Calculated properties

Crystal  Symmetry  System  Theory  Remark  Hole mass (harmonic mean over directions) [m_e]
tetragonal HfO4Sn  P-421m  -  LDA  -  1.700
rhombohedral CdGeO6SiZn  R3  under uniaxial strain of +1% in the [0001] direction  r²SCAN  doubtful  2.344